DFT results

- indium monotelluride, two-dimensional structure: PET-OMAD-S (machine-learned potential) mean in-plane Young's modulus of the sheet 40.70 N/m
- InB₃N₂P₂, two-dimensional structure: GFN1-xTB (tight binding) mean in-plane Young's modulus of the sheet 89.58 N/m